DFT results

A Ga atom (bonded to 4 O; 3.52 Å from the defect) at an O vacancy (charge +2; the missing O was bonded to 2 Ga and 2 Zn; nearest metals Ga at 2.2 Å, Zn at 2.4 Å, Ga at 2.4 Å, Zn at 2.7 Å and Zn at 2.8 Å) in amorphous Ga-Zn oxide (Ga:Zn = 2:1) was studied in r2SCAN meta-GGA (remark: such values missed their lab check; a learned potential made the glass), where its ⁷¹Ga C_Q equals -11.8 MHz and its η$_{Q}$ equals 0.88.
A Ga atom (bonded to 4 O; 3.59 Å from the defect) at interstitial H (charge -1; as a hydroxyl; nearest metals Ga at 2.3 Å, Zn at 2.6 Å, Zn at 2.7 Å, Ga at 2.7 Å and Ga at 3.4 Å) in Ga-Zn-O in the amorphous phase (Ga:Zn at. ratio 1:5) was studied in LAK on r2SCAN geometries (remark: such values missed their lab check; a learned potential made the glass; metals trap two of the electrons, and in HSE06 such forms are almost never as stable as charge +1), where its ⁷¹Ga C_Q equals -17.6 MHz.
Within HSE06 on r2SCAN geometries, a Ga atom (bonded to 4 O; 3.80 Å from the defect) at interstitial H (charge -1; as a hydroxyl; nearest metals Zn at 2.4 Å, Zn at 2.5 Å, Ga at 2.6 Å, Ga at 2.7 Å and Zn at 2.7 Å) in Ga-Zn-O in the amorphous phase (Ga:Zn at. ratio 1:1) (remark: such values missed their lab check; a learned potential made the glass; metals trap two of the electrons; includes a lasting rearrangement of the glass; the sign means little, as η is near 1) is found to have a ⁷¹Ga C_Q of -18.0 MHz.
Within HSE06 on r2SCAN geometries, a Ga atom (bonded to 5 O; 3.32 Å from the defect) at interstitial H (charge -1; as H on metal; nearest metals Ga at 1.5 Å, Ga at 2.5 Å, Ga at 2.8 Å, Ga at 2.9 Å and Ga at 2.9 Å) in Ga-Zn-O in the amorphous phase (Ga:Zn at. ratio 5:1) (remark: such values missed their lab check; a learned potential made the glass; usually not the lowest form at this charge; includes a lasting rearrangement of the glass) is found to have a ⁷¹Ga C_Q of -23.9 MHz.
A Ga atom (bonded to 5 O at 1.83 to 2.19 Å) in In-Ga-O in the amorphous phase (In:Ga at. ratio 2:1) (defect-free quenched configuration #7) was studied in r2SCAN meta-GGA (remark: such values missed their lab check; a learned potential made the glass; the sign means little, as η is near 1), where its ⁷¹Ga C_Q equals 11.9 MHz and its η$_{Q}$ equals 0.97.
A Ga atom (bonded to 4 O at 1.81 to 1.94 Å) in amorphous In-Ga oxide (In:Ga = 1:5) (defect-free, quenched sample 5) was studied in r2SCAN meta-GGA (remark: such values missed their lab check; a learned potential made the glass), where its ⁷¹Ga C_Q equals 24.5 MHz and its η$_{Q}$ equals 0.28.
Within r2SCAN meta-GGA, a Ga atom (bonded to 5 O; to 4 O without the defect; 2.51 Å from the defect) at interstitial H (charge -1; as a hydroxyl; nearest metals Ga at 2.5 Å, Ga at 2.5 Å, Ga at 2.5 Å, Ga at 2.6 Å and In at 2.8 Å) in In-Ga-O in the amorphous phase (In:Ga at. ratio 1:2) (remark: such values missed their lab check; a learned potential made the glass; metals trap two of the electrons, and in HSE06 such forms are almost never as stable as charge +1; includes a lasting rearrangement of the glass) is found to have a ⁷¹Ga C_Q of 22.0 MHz and a η$_{Q}$ of 0.61.
Within LAK on r2SCAN geometries, a Ga atom (bonded to 5 O; to 4 O without the defect; 3.34 Å from the defect) at an O vacancy with one H 3.3 Å away (charge -1; as H on metal; the missing O was bonded to 2 Ga and 1 Zn; the metals nearest to the vacant site are In at 1.5 Å, Ga at 1.8 Å, Zn at 2.1 Å, In at 3.2 Å and Ga at 3.3 Å) in amorphous In-Ga-Zn oxide (In:Ga:Zn = 1:2:1) (remark: such values missed their lab check; a learned potential made the glass; metals trap two of the electrons, and in HSE06 such forms are almost never as stable as charge +1) is found to have a ⁷¹Ga C_Q of 12.1 MHz.
A Ga atom (bonded to 4 O at 1.83 to 1.87 Å) (the higher in coupling of 2 such) in amorphous Ga$_{2}$O$_{3}$ (defect-free quenched configuration #6) was studied in r2SCAN meta-GGA (remark: such values missed their lab check; a learned potential made the glass), where its ⁷¹Ga C_Q equals -12.2 MHz and its η$_{Q}$ equals 0.52.
A Ga atom (bonded to 4 O; to 5 O without the defect; 2.10 Å from the defect) at an O vacancy (charge +2; the missing O was bonded to 2 In and 2 Ga; nearest metals Ga at 2.0 Å, Ga at 2.1 Å, In at 2.6 Å, In at 2.7 Å and In at 3.6 Å) in In-Ga-O in the amorphous phase (In:Ga at. ratio 3:1) was studied in LAK on r2SCAN geometries (remark: such values missed their lab check; a learned potential made the glass), where its ⁷¹Ga C_Q equals -14.7 MHz.
A Ga atom (with a share of the trapped electrons; neighbours O at 1.85, 1.90 and 1.92 Å; nearest metal Ga at 2.44 Å; 1.75 Å from the defect) at an O vacancy (charge 0; the missing O was bonded to 1 In and 2 Ga; nearest metals Ga at 1.6 Å, Ga at 1.8 Å, In at 2.5 Å, Ga at 3.0 Å and Zn at 3.2 Å) in amorphous In-Ga-Zn-O (In:Ga:Zn = 1:3:2) was studied in HSE06 on r2SCAN geometries (remark: such values missed their lab check; a learned potential made the glass; the sign means little, as η is near 1), where its ⁷¹Ga C_Q equals -20.5 MHz and its η$_{Q}$ equals 0.95.
Within LAK on r2SCAN geometries, a Ga atom (bonded to 4 O; to 5 O without the defect; 2.06 Å from the defect) at an O vacancy holding one H (charge +1; as H on metal; the missing O was bonded to 1 In, 1 Ga and 2 Zn; nearest metals Zn at 1.9 Å, Zn at 2.0 Å, Ga at 2.1 Å, In at 2.4 Å and In at 3.3 Å) in amorphous In-Ga-Zn-O (In:Ga:Zn = 2:3:1) (remark: such values missed their lab check; a learned potential made the glass) is found to have a ⁷¹Ga C_Q of 45.7 MHz.
A Ga atom (bonded to 4 O; to 5 O without the defect; 2.29 Å from the defect) at an O vacancy (charge +2; the missing O was bonded to 1 In and 3 Ga; nearest metals Ga at 2.2 Å, Ga at 2.3 Å, Ga at 2.3 Å, In at 2.7 Å and Ga at 3.0 Å) in In-Ga-O in the amorphous phase (In:Ga at. ratio 1:1) was studied in HSE06 on r2SCAN geometries (remark: such values missed their lab check; a learned potential made the glass), where its ⁷¹Ga C_Q equals 33.6 MHz.
A Ga atom (bonded to 4 O; 3.79 Å from the defect) at interstitial H (charge -1; as a hydroxyl; nearest metals Zn at 2.3 Å, Zn at 2.4 Å, Ga at 2.6 Å, Zn at 2.6 Å and In at 3.0 Å) in amorphous In-Ga-Zn oxide (In:Ga:Zn = 1:3:6) was studied in HSE06 on r2SCAN geometries (remark: such values missed their lab check; a learned potential made the glass; metals trap two of the electrons, and in HSE06 such forms are almost never as stable as charge +1; includes a lasting rearrangement of the glass), where its ⁷¹Ga C_Q equals 20.2 MHz.
Within r2SCAN meta-GGA, a Ga atom (bonded to 4 O; 3.56 Å from the defect) at interstitial H (charge -1; as a hydroxyl; nearest metals In at 2.5 Å, Zn at 2.7 Å, Zn at 2.7 Å, In at 3.6 Å and Ga at 3.6 Å) in low-density a-InGaZnO$_{4}$ (ρ = 4.75 g/cm³) (remark: such values missed their lab check; a learned potential made the glass; metals trap two of the electrons, and in HSE06 such forms are almost never as stable as charge +1) is found to have a ⁷¹Ga C_Q of -10.4 MHz and a η$_{Q}$ of 0.79.
Within LAK on r2SCAN geometries, a Ga atom (bonded to 4 O; 2.26 Å from the defect) at an O vacancy (charge +2; the missing O was bonded to 3 Ga; nearest metals Ga at 2.3 Å, Ga at 2.3 Å, Ga at 2.9 Å, Zn at 3.0 Å and Ga at 3.0 Å) in amorphous In-Ga-Zn-O (In:Ga:Zn = 1:4:1) (remark: such values missed their lab check; a learned potential made the glass; includes a lasting rearrangement of the glass) is found to have a ⁷¹Ga C_Q of 22.7 MHz.
Within r2SCAN meta-GGA, a Ga atom (neighbours O at 1.82, 1.85 and 1.87 Å; H at 1.65 Å; nearest metal Ga at 3.00 Å; 1.65 Å from the defect) at an O vacancy holding two H (charge +2; as one H on metal and a hydroxyl; the missing O was bonded to 1 Ga and 2 Zn; nearest metals Ga at 1.9 Å, Zn at 2.0 Å, Zn at 2.5 Å, Ga at 3.3 Å and Zn at 3.4 Å) in amorphous In-Ga-Zn oxide (In:Ga:Zn = 1:1:2) (remark: such values missed their lab check; a learned potential made the glass) is found to have a ⁷¹Ga C_Q of -9.2 MHz and a η$_{Q}$ of 0.42.
A Ga atom (bonded to 4 O; 3.51 Å from the defect) at an O vacancy holding one H (charge +1; as H on metal; the missing O was bonded to 1 In, 2 Ga and 1 Zn; nearest metals Ga at 1.9 Å, In at 2.4 Å, Zn at 2.5 Å, Ga at 2.6 Å and Ga at 3.5 Å) in amorphous In-Ga-Zn-O (In:Ga:Zn = 3:2:1) was studied in LAK on r2SCAN geometries (remark: such values missed their lab check; a learned potential made the glass), where its ⁷¹Ga C_Q equals 4.0 MHz.